compound; space group; theory; wavelength of the dip in reflectivity [nm]; reflectivity at the dip [%]
Ba3Pt3Zn2; Cmcm; DFT-r2SCAN; 480; 40
TiRhPdGa; I-4m2; DFT-r2SCAN; 480; 50
Ca3Zn2In4; C2/m; DFT-r2SCAN; 420; 52
Ca2AlSi; P21/m; DFT-r2SCAN; 510; 40
Mg2GaAs; Cm; DFT-r2SCAN; 490; 39
ZrCu2Al2; P4/nmm; DFT-r2SCAN; 500; 44
Ag2RhIn; P4/mmm; DFT-r2SCAN; 440; 46
Sr3CrV2O9; P-3m1; r2SCAN+U; 480; 19
Rb4TlBr6; P4/mnc; r2SCAN+rVV10; 500; 6
Y2MgAu4Zn3; P-4m2; DFT-r2SCAN; 400; 40
ScMgZrIr; F-43m; DFT-r2SCAN; 480; 34
GdRh2In; P4/mmm; DFT-r2SCAN; 390; 38
Hf3MoC4; R-3m; DFT-r2SCAN; 470; 37
SrNi2Sn; P63/mmc; DFT-r2SCAN; 620; 43
IrAuSn4; P4/mmm; DFT-r2SCAN; 440; 49
Sr2Pt4AuSb3; P-4m2; DFT-r2SCAN; 720; 48
SrScZn17; R3m; DFT-r2SCAN; 650; 59
ScHf2Al9; P4/mmm; DFT-r2SCAN; 620; 47
HfNi3Pt4; I4/mmm; DFT-r2SCAN; 610; 54
barium titanium selenide; C2221; r2SCAN+rVV10; 460; 30
uranium monobismuthide; R-3m; r2SCAN+rVV10; 620; 37
indium(I) selenide; Cmcm; r2SCAN+rVV10; 450; 52
ZrNiRhIn; F-43m; DFT-r2SCAN; 630; 38
La4RhPtTe2; P2/m; r2SCAN+rVV10; 660; 26
La4MgIn3; I4/mmm; DFT-r2SCAN; 620; 55
HoPdSn; P-62m; DFT-r2SCAN; 470; 41
Sr2Ag7Al12; P-6; DFT-r2SCAN; 700; 63
LaRh3P; I4mm; DFT-r2SCAN; 570; 53
Er3NiAl3Ge2; P-62m; DFT-r2SCAN; 570; 47
CrMnFeSi; F-43m; DFT-r2SCAN; 510; 56
UTcNi2; P4/mmm; DFT-r2SCAN; 580; 55
PtRhO4; P2/m; DFT-r2SCAN; 620; 26